molecular O₂ interstitial defect in amorphous GaZnO (Ga/Zn = 1/1), relative to O₂ in the gas phase, for E_F at the conduction band minimum | DD-PBE0 (remark: a learned potential made the glass; not checked against measurements, and a related check on crystals missed; without dispersion) | standard deviation of the energy of formation at charge 0 across sites neighbouring voids: 0.27 eV | standard deviation of the energy of formation at charge -1 across sites neighbouring voids: 0.45 eV | standard deviation of the energy of formation at charge -2 across sites neighbouring voids: 0.35 eV
an interstitial O2 molecule in amorphous Ga-Zn oxide (Ga:Zn = 5:1), Fermi level at the conduction band minimum, against O2 gas | DD-PBE0 (remark: a learned potential made the glass; not checked against measurements, and a related check on crystals missed; without dispersion) | standard deviation of the energy of formation at charge 0 across sites neighbouring voids: 0.25 eV | standard deviation of the energy of formation at charge -1 across sites neighbouring voids: 0.37 eV | standard deviation of the energy of formation at charge -2 across sites neighbouring voids: 0.32 eV